DFT results

hybrid DFT (HSE06) predicts that substitutional magnesium on the boron site in h-boron nitride (at the measured lattice, charge +1, spin 1, about C3v symmetry, nucleus: B with 3 N at 1.44 to 1.45 Å, 2.78 Å from the atom with the most spin, mean of 3 alike) (remark: in a test radical the isotropic part was over 25% off the all-electron value) has an isotropic ¹¹B hyperfine coupling a of -1.09 MHz and an axial ¹¹B hyperfine coupling b (A∥ = a + 2b) of 0.40 MHz.